DFT results

BaSrCu$_{2}$Si$_{2}$ (space group P$\bar{6}$m2) | DFT-PBEsol | mean atomic volume: 23.0 Å3/atom
In$_{3}$AsSb$_{2}$ (space group P$\bar{3}$m1), +1.6% uniaxial strain along [0001] | DFT-PBEsol | mean atomic volume: 25.9 Å3/atom
Co$_{5}$Ga$_{6}$ (space group Immm) | DFT-PBEsol | mean atomic volume: 12.4 Å3/atom
Hf6RuRh (space group I4/mmm) | BLYP | mean atomic volume: 20.4 Å3/atom
WIr$_{2}$Co (space group Amm2) | DFT-HSE06 (remark: doubtful) | mean atomic volume: 13.8 Å3/atom
Mn$_{5}$MoSi$_{2}$ (space group P$\bar{4}$m2) | PET-OMat-S (machine-learned potential) | mean atomic volume: 11.7 Å3/atom
Cu$_{2}$HfSSe$_{2}$ (space group C2/m), +1.2% uniaxial strain along [010] | DFT-PBEsol | mean atomic volume: 19.5 Å3/atom
Zr$_{4}$FeCu$_{3}$ (space group Pmmm) | DFT-PBEsol | mean atomic volume: 16.4 Å3/atom
In$_{5}$AlP$_{4}$Sb$_{2}$ (space group Cm), +1% uniaxial strain along [010] | DFT-r2SCAN | mean atomic volume: 27.9 Å3/atom
MnPd$_{4}$Cu$_{3}$Ni (space group Fmm2) | DFT-r2SCAN | mean atomic volume: 13.3 Å3/atom
Pu$_{2}$SOF$_{2}$ (space group I222) | SevenNet-l3i5 (machine-learned potential) | mean atomic volume: 17.0 Å3/atom
Hf$_{2}$Zr$_{2}$O (space group P4/mmm) | BEEF-vdW | mean atomic volume: 18.7 Å3/atom
SrNiCuAu (space group Pm), -0.5% biaxial strain in the (100) plane | DFT-r2SCAN | mean atomic volume: 20.8 Å3/atom
AgSbSe (space group Pnma) | DFT-HSE06 | mean atomic volume: 29.7 Å3/atom
Hf$_{3}$SnSi (space group Cmmm) | DFT-r2SCAN | mean atomic volume: 19.9 Å3/atom
InGaCdO4 (space group R3m) | DFT (LDA) | mean atomic volume: 12.5 Å3/atom